Task: estimate the HSE06 result for Cd substituting for Ga (site 2 of 5) in Ga5Al2Sb7 (Cm) (1 in 15).
Answer: calculated largest Eg near the Fermi energy 0.664 eV and calculated ε(lowest unoccupied) − ε(highest occupied) 0.000 eV

Q: What does TASK give for a sheet of SnHfSe3 (P21/m) (2 layers)?
A: The electron affinity is 4.37 eV.

Task: estimate the r2SCAN result for Mo-site Sn (Sn(Mo)) (10-fold site) in MoAl4 (Cm) (1 in 6).
Answer: energy of substitution 3.00 eV

Q: What does r2SCAN give for O-site P (P(O)) in alpha-PbO2 (Pbcn) (1 in 16)?
A: The energy of substitution is 1.96 eV.

Task: estimate the optB86b-vdW result for a neutral In vacancy (V(In)) in HInO2 (P213) (64-atom cell).
Answer: net μ_spin per cell 3.001 μ_B and maximum atom-resolved spin moment 0.569 μ_B

Q: What does PET-OMat-S (machine-learned potential) give for the (110) surface of Sr3Cu2Ge3 (Cmcm) (7.9 Å film)?
A: The surface energy is 0.76 J/m².

Q: What does HSE06+D3 give for Ga4SeS3 (C2/m)?
A: The a is 16.18 angstrom, the cell length b is 3.637 angstrom, the lattice constant c is 12.58 angstrom, the density ρ is 4.106 g/cm3, the avg. NN distance rNN is 2.345 angstrom and the conventional-cell β is 97.48 °.

Task: estimate the LDA result for the (11-20) surface of CaZnPH (R-3m) (6.0 Å film).
Answer: valence band maximum below the vacuum level 3.99 eV

Q: What does HSE06 give for HfTiGe2O8 (Pm)?
A: The a is 4.542 angstrom, the cell length b is 2.986 angstrom and the lattice constant c is 9.141 angstrom.

Q: What does HSE06+D3(BJ) give for Sc substituting for Ti in ZrTiSnS6 (P3m1) (1 in 4)?
A: The energy of substitution is -0.45 eV.

Task: estimate the r2SCAN result for the (11-20) surface of LaYS2 (R-3m) (7.9 Å film).
Answer: mean density of states in a window of roughly ±0.2 eV centred on EF 0.584 states/eV per atom

Q: What does r2SCAN give for neutral antisite Sn on the Sb sublattice (Sn(Sb)) in Au5Sn2Sb2 (C2/m) (27-atom cell)?
A: The mean density of states in a window of roughly ±0.4 eV centred on EF is 0.361 states/eV per atom.

Q: What does LDA give for the (11-20) surface of HgZnO2 (R-3m) (9.6 Å film)?
A: The valence band maximum below the vacuum level is 5.82 eV.

Task: estimate the PBEsol result for the (11-20) surface of V3Mo2 (R-3m) (8.5 Å film).
Answer: mean density of states in a window of roughly ±0.2 eV centred on EF 1.102 states/eV per atom

Q: What does r2SCAN give for the (100) surface of ZrWGe (Pnma) (14.0 Å film)?
A: The mean density of states in a window of roughly ±0.2 eV centred on EF is 0.530 states/eV per atom.

Task: estimate the MACE-MPA-0 (machine-learned potential) result for N-site P (P(N)) (site 4 of 4) in Ta7NbN8 (C2) (1 in 24).
Answer: energy of substitution 2.97 eV

Task: estimate the LDA result for HgSe (Cm).
Answer: calculated VBM–CBM gap 0.00 eV
As measured, HgSe (F-43m) has a band gap of 0.0 eV (zero-gap material).

Task: estimate the PBEsol result for neutral antisite W on the Ta sublattice (W(Ta)) (site 2 of 3) in Ta2NbW3 (Cmmm) (36-atom cell, from the pure elements).
Answer: ΔEf -0.07 eV

Q: What does vdW-DF-cx give for the (001) surface of rock salt InAs (Fm-3m) (11.3 Å film)?
A: The surface energy is 0.51 J/m².
As measured, InAs (F-43m) has a surface energy of 0.43 J/m² (single crystal, (110) face, indentation).

Task: estimate the HSE06 result for the (10-10) surface of Ta2NbP3 (R32) (8.2 Å film) (remark: doubtful: it includes the strain energy of another functional's geometry).
Answer: surface energy 2.77 J/m²

Task: estimate the HISS result for the (010) surface of Sr2SiO4 (Fddd) (10.2 Å film).
Answer: valence band maximum below the vacuum level 6.45 eV

Q: What does r2SCAN give for S substituting for Sb (site 1 of 2) in In7P2As2Sb3 (I-4m2) (1 in 6)?
A: The a is 4.392 angstrom, the lattice constant c is 43.67 angstrom, the mean dopant–neighbour distance over the 4 closest atoms is 2.671 angstrom and the per-atom volume change ΔV/V0 is -1.119 %.

Task: estimate the r²SCAN-L result for Mn3SnN (Pm-3m).
Answer: mean density of states in a window of roughly ±0.4 eV centred on EF 0.775 states/eV per atom, spin polarization near the Fermi level 5.73 % and maximum atom-resolved spin moment 0.890 μ_B
In the lab, Mn3SnN (T1 tetragonal (c/a > 1)) shows an ordered moment of 3.5 μB (for Mn, Mn(III) site, approximate, preliminary data, neutron diffraction).

Q: What does HSE12s give for the (100) surface of FeCoPt4Ni2 (I4/mmm) (7.6 Å film) (remark: doubtful: it includes the strain energy of another functional's geometry)?
A: The surface energy is 1.72 J/m².

Task: estimate the HSE06+D3(BJ) result for Pt3PdSe8 (R-3m) (remark: doubtful: it includes the strain energy of another functional's geometry).
Answer: enthalpy of formation -0.37 eV/atom

Q: What does PBEsol give for Pt-site Pd (Pd(Pt)) (site 2 of 3) in Ti4CoPt3Si4 (Pm) (1 in 6)?
A: The mean density of states in a window of roughly ±0.4 eV centred on EF is 0.581 states/eV per atom.

Task: estimate the PBEsol+D3(BJ) result for the (11-20) surface of SrCaNI (R-3m) (9.6 Å film).
Answer: electron affinity 1.81 eV

Task: estimate the r2SCAN result for Al-site Ti (Ti(Al)) in Heusler NbRu2Al (1 in 8).
Answer: a 6.165 angstrom, mean dopant–neighbour distance over the 8 closest atoms 2.655 angstrom and per-atom volume change ΔV/V0 0.419 %

Task: estimate the HSE06 result for Hf6RuIn2 (P-62m).
Answer: mean density of states in a window of roughly ±0.4 eV centred on EF 0.753 states/eV per atom

Q: What does MGGAC give for the (100) surface of Pb3S2Se (P21/m) (14.6 Å film)?
A: The electron affinity is 3.89 eV.

Task: estimate the LDA result for the (100) surface of Cd5Se3Te2 (I-4m2) (8.8 Å film).
Answer: valence band maximum below the vacuum level 5.55 eV

Task: estimate the r2SCAN result for In2PAs (Pmc21).
Answer: mean atomic volume 27.1 Å³/atom